RbGdSeS (R3m) by r²SCAN+rVV10 => first-neighbor distance r(Gd–S) 2.80 Å, first-neighbor distance r(Gd–Se) 2.90 Å, first-neighbor distance r(Rb–S) 3.34 Å
lithium indium molybdate (C2/c) by r2SCAN meta-GGA => C11 197 GPa, C12 88.3 GPa, C13 89.1 GPa, C22 180 GPa, C23 81.9 GPa, C33 203 GPa